Crystal	Space group	System	Theory	Remark	Result	measured
In$_2$Fe$_3$	R-3m	-	PET-OMat-S (machine-learned potential)	-	atomic volume 16.1 A^3/atom	-
La2NiTiO6	Fm-3m	-	DFT-PBEsol	not the ground state	density 6.874 g/cc; average nearest-neighbor distance ⟨d$_{NN}$⟩ 2.083 Å; lattice parameter along the a axis 7.743 Å; average distance from the Ni site to its 6 nearest neighbors 1.957 Å	-
Ta3WMo4N4	P4mm	+1.5% biaxial strain in the (001) plane, other dimensions held	PET-MAD-S 1.6 (machine-learned potential)	-	energy difference ΔE with respect to the unstrained lattice 10.85 meV atom⁻¹; mean in-plane stress (negative in compression) 9.174 GPa	-
NbHfN$_2$	P4/mmm	uniaxial strain ∥ [100]: +2%	PET-OMat-S (machine-learned potential)	-	atomic volume 11.4 A^3/atom	-
Ge$_2$SnTiO$_6$	P4/mmm	-	SevenNet-l3i5 (machine-learned potential)	-	formation energy per atom -1.44 eV/atom	-
SbTe2I	Pmma	-	DFT-PBEsol	-	atomic volume 34.9 A^3/atom	-
Zn$_5$MgO$_6$	Cm	+0.8% equibiaxial strain in (001)	DFT-PBE	-	lattice parameter along the a axis 12.09 Å; b-axis lattice constant 3.320 Å; length of lattice vector c 7.699 Å; density 4.970 g/cc; average nearest-neighbor distance ⟨d$_{NN}$⟩ 2.002 Å; minimum first-shell distance around O 1.987 Å	-
MgNaHBr$_2$	Pmmm	-	PBEsol+D3(BJ)	-	atomic volume 20.2 A^3/atom	-
Al$_4$CuRh	P4/mmm	-	TPSS	doubtful: it includes the strain energy of another functional's geometry	formation energy per atom -0.30 eV/atom	-
rhombohedral TaBiBa$_2$O$_6$	-	uniaxial strain ∥ [0001]: +2%	DFT-PBEsol	-	atomic volume 15.8 A^3/atom	-
orthorhombic HfNbTi$_2$O$_8$	No. 35	at 5 GPa	optB88-vdW	-	largest atomic spin magnetic moment 0.255 μ_B	-
ZrPbO$_3$	P4mm	-	DFT (LDA)	-	formation energy per atom -2.88 eV/atom	-
CsGeI2Br	Pmmm	at 2 GPa	DFT-PBE	-	lattice parameter along the a axis 4.289 Å; b-axis lattice constant 5.414 Å; length of lattice vector c 7.947 Å; density 4.853 g/cc; average nearest-neighbor distance ⟨d$_{NN}$⟩ 3.068 Å; minimum first-shell distance around I 2.998 Å	-
V$_2$BiTaO$_{10}$	P4	-	DFT-PBEsol	-	atomic volume 13.3 A^3/atom	-
CoCu$_2$Au	F-43m	-	r2SCAN+rVV10	doubtful: it includes the strain energy of another functional's geometry	formation energy per atom 0.13 eV/atom	-
AlBN2	P-6m2	-	DFT-r2SCAN	doubtful: it includes the strain energy of another functional's geometry	formation energy per atom -0.60 eV/atom	-
PbSnBa$_2$O$_6$	Fm-3m	-	DFT-r2SCAN	-	softest optical mode frequency at q = 0 (negative if unstable) -103.9 cm-1	-
Ca2TiSiO6	P4/mmm	-0.5% uniaxial strain along [110]	DFT-PBEsol	-	avg. transverse strain ε$_T$ 0.112 %	-
RuTiPb$_2$O$_6$	P4/mmm	-	MACE-MPA-0 (machine-learned potential)	-	softest optical mode frequency at q = 0 (negative if unstable) -100.8 cm-1	-
AlB7N8	Pmm2	-	rev-vdW-DF2	-	formation energy per atom -1.09 eV/atom	-
NiCo$_5$	P2/m	-1.5% equibiaxial strain in (001)	CHGNet 0.3.0 (machine-learned potential)	-	atomic volume 10.6 A^3/atom	-
wurtzite BN	-	-	DFT-PBE	-	lattice parameter along the a axis 2.553 Å; length of lattice vector c 4.221 Å; density 3.460 g/cc; average nearest-neighbor distance ⟨d$_{NN}$⟩ 1.566 Å; minimum first-shell distance around N 1.566 Å; distance from N to its farthest first-shell neighbor 1.581 Å	a = 2.55 Å (wurtzite, 300 K), density = 3.47 g/cm³ (wurtzite, calculated from X-ray data)
SiGe	P3m1	+0.75% uniaxial strain along [0001]	GFN1-xTB (tight binding)	-	atomic volume 23.2 A^3/atom	-
Na2Fe2B2O7	P-31c	-	PBE+U	-	largest atomic spin magnetic moment 4.200 μ_B	-